Calculated properties

NbPt3S8 [P-3m1], +3.6% biaxial strain in the (0001) plane by rev-vdW-DF2 => volume 19.1 Å³/atom
PdNi₃ [C2/m, monoclinic], non-spin-polarized by DFT (PBEsol) => volume 11.5 Å³/atom
Pd₉CoSn₂ [P4/mmm, tetragonal] by DFT (r2SCAN) => net magnetic moment 0.30 μB/atom
Pd₄Ag₂Au [Immm, orthorhombic] by SevenNet-0 (machine-learned potential) => shear modulus (Hill average) 24.37 GPa, Young's modulus (Hill average) 68.73 GPa, Poisson's ratio (Hill average) 0.410, longitudinal speed of sound in a polycrystal 3.649 km/s, transverse speed of sound in a polycrystal 1.425 km/s, elastic Debye temperature 188.7 K
Cr₃Al [Pm-3n, cubic] by AM05 => density of states within about 0.2 eV of the Fermi level 0.693 states/eV per atom
LaRu₁₂ [I4/mmm, tetragonal] by PET-OMat-S (machine-learned potential) => elastic constant C44 55.39 GPa, Poisson's ratio (Hill average) 0.300, longitudinal speed of sound in a polycrystal 4.990 km/s, transverse speed of sound in a polycrystal 2.666 km/s, elastic Debye temperature 353.9 K
ordered SbScSe₁.₅Te₁.₅ [R3m, rhombohedral], -1% (0001) biaxial strain by HSE06+D3 => strain normal to the (0001) plane 0.664 %
Mn2ZrCSi [Cmcm], no spin by DFT (r2SCAN) => density of states within about 0.4 eV of the Fermi level 0.785 states/eV per atom, energy relative to the ferromagnetic start 232.2 meV per Mn atom